Simulation summary

Q: What does r²SCAN give for the (10-10) surface of Cd3MgZn2O6 (P31m) (10.1 Å film)?
A: The ionisation energy is 5.94 eV.

Q: What does GGA-PBE give for a neutral In vacancy in YAg4In (F-43m) (24-atom cell, from the pure elements) (remark: doubtful: it includes the strain energy of another functional's geometry)?
A: The formation energy is 1.71 eV.

Task: estimate the PBE+D3(BJ) result for KAlTe2 (I4/mcm).
Answer: computed bandgap 1.61 eV

Task: estimate the EAM (force field) result for PdAg3 (I4/mmm, no. 139).
Answer: cell volume per atom 16.3 A^3/atom

Task: estimate the MACE-MPA-0 (machine-learned potential) result for an As_{S} center (site 3 of 4) in NbW3S8 (Pmm2, no. 25) (on 1 of 16 sublattice sites) (remark: doubtful: it includes the strain energy of another functional's geometry).
Answer: substitution energy 1.63 eV

Task: estimate the GGA-PBEsol result for Al5PAs4 (I-4).
Answer: lowest optical-branch frequency at the BZ center (negative for an imaginary mode) 110.8 1/cm, mean high-frequency relative permittivity 9.290 and directionally averaged long-wavelength refractive index 3.048

Q: What does SCAN give for an O_{N} center in Li5NCl2 (R-3m, no. 166) (on 1 of 4 sublattice sites) (remark: doubtful)?
A: The total spin magnetic moment of the cell is 0.482 Bohr magnetons and the maximum site-projected spin moment is 0.010 Bohr magnetons.

Q: What does GGA-PBE give for the (001) surface of Ru2Rh (C2/c) (4.2 Å film) (remark: doubtful: it includes the strain energy of another functional's geometry)?
A: The specific surface energy is 2.34 J m-2.

Q: What does HSE06@PBE give for a thin film exposing the (100) face of HfO2 (thickness ≈ 10 Å, S substituted for the outermost O)?
A: The computed bandgap is 2.63 eV.

Q: What does LDA give for CaCuP(11-20) (P63/mmc, no. 194) (8.0 Å thick) (remark: doubtful: it includes the strain energy of another functional's geometry)?
A: The specific surface energy is 1.30 J m-2.

Task: estimate the GGA-PBEsol result for Ga3FeO6 (R3, no. 146).
Answer: mass density 6.089 g/cm3, mean NN distance 1.933 angstrom, a 5.023 angstrom, lattice parameter c 13.52 angstrom, Fe–neighbour distance averaged over the 6 closest atoms 2.043 angstrom and Ga–neighbour distance averaged over the 6 closest atoms 2.006 angstrom

Q: What does LDA give for LaSbTe(001) (P4/nmm, no. 129) (9.4 Å thick) (remark: doubtful: it includes the strain energy of another functional's geometry)?
A: The specific surface energy is 0.48 J m-2.

Q: What does GGA-PBEsol give for SnSiO4(100) (P-421m, no. 113) (6.7 Å thick)?
A: The specific surface energy is 1.07 J m-2.

Task: estimate the HSE result for a sheet of ScNbN2Br2 (Pmm2) (1 layer) (remark: doubtful).
Answer: EA 5.82 eV

Task: estimate the HSE result for Ga2NP(100) (Pmn21, no. 31) (7.0 Å thick).
Answer: computed bandgap 2.95 eV

Q: What does PBE+U give for Na2CuTiS4 (P-6m2)?
A: The electronic density of states near the Fermi level (within about 0.4 eV) is 0.543 states/eV per atom.

Task: estimate the LDA result for Mg3Cd3TeS5 (P31m, no. 157).
Answer: electron effective mass 0.16 m₀

Q: What does GGA-PBE give for Ni3FePd5Co3 (P31m)?
A: The mass density is 9.963 g/cm3, the mean NN distance is 2.579 angstrom, the a is 4.630 angstrom, the lattice parameter c is 8.448 angstrom, the Fe–neighbour distance averaged over the 12 closest atoms is 2.616 angstrom and the Pd–neighbour distance averaged over the 12 closest atoms is 2.650 angstrom.

Q: What does MACE-MPA-0+D3(BJ) (machine-learned potential) give for Al6Ga2Te3Se5 (Pm)?
A: The cell volume per atom is 26.6 A^3/atom.

Task: estimate the r²SCAN result for a Br_{Se} center in a sheet of NbSSe (doped with 25% bromine).
Answer: electronic density of states near the Fermi level (within about 0.4 eV) 0.498 states/eV per atom

Task: estimate the GGA-PBEsol result for a C_{N} center (4-fold site) in MgSiN2 (R3m, no. 160) (doped with 12.5% carbon).
Answer: computed gap between the highest occupied and lowest unoccupied levels 0.000 eV

Task: estimate the HSE result for a Ta_{Mo} center (site 2 of 2) in CaCdMo2O8 (I-4, no. 82) (on 1 of 4 sublattice sites).
Answer: computed widest band gap in the vicinity of the Fermi level 3.494 eV, computed gap between the highest occupied and lowest unoccupied levels 0.000 eV, total spin magnetic moment of the cell 1 Bohr magnetons and maximum site-projected spin moment 0.167 Bohr magnetons

Task: estimate the SevenNet-0 (machine-learned potential) result for a V_{N}^{0} center in cubic GaN (32-atom supercell, N-rich conditions).
Answer: formation energy 4.29 eV

Task: estimate the GGA-PBEsol result for a B_{C} center (site 2 of 3) in Hf2Ti2C3N (R3m, no. 160) (doped with 16.7% boron).
Answer: a 3.145 angstrom, lattice parameter c 31.03 angstrom, mean distance between the dopant and its 6 nearest neighbours 2.309 angstrom and ΔV_atom/V_atom 1.363 %

Q: What does GGA-PBE give for a Zn_{Cd}^{0} center in ZnCd3S4 (P-43m, no. 215) (32-atom simulation cell)?
A: The mean outward displacement of first-shell atoms from the defect site is -0.163 angstrom and the maximum atomic displacement in the host lattice is 0.163 angstrom.

Task: estimate the LDA (VWN) result for ReRu(10-10) (R-3m, no. 166) (6.3 Å thick).
Answer: electronic density of states near the Fermi level (within about 0.2 eV) 1.011 states/eV per atom

Q: What does MACE-MPA-0 (machine-learned potential) give for Cu3Al4(100) (C2/m, no. 12) (4.3 Å thick)?
A: The specific surface energy is 1.00 J m-2.

Q: What does PET-OMat-S+D3(BJ) (machine-learned potential) give for an atomically thin sheet of MnBi2Te4 (R-3m, no. 166) (2-layer-thick film)?
A: The cleavage energy is 0.41 J m-2.

Q: What does GGA-PBEsol give for a Hf_{Th} center in ThAu (Cmcm, no. 63) (on 1 of 12 sublattice sites)?
A: The electronic density of states near the Fermi level (within about 0.4 eV) is 0.978 states/eV per atom.

Task: estimate the LDA result for CdHgZnS3(010) (Imm2, no. 44) (7.9 Å thick).
Answer: ionisation energy 5.89 eV

Q: What does HSE give for the (110) surface of YLuN2 (P4/mmm) (7.1 Å film)?
A: The computed minimum vertical band gap is 1.228 eV.

Task: estimate the optB88-vdW result for a (001) slab of sanmartinite (ZnWO4) (4.9 Å thick) (remark: doubtful: it includes the strain energy of another functional's geometry).
Answer: specific surface energy 0.91 J m-2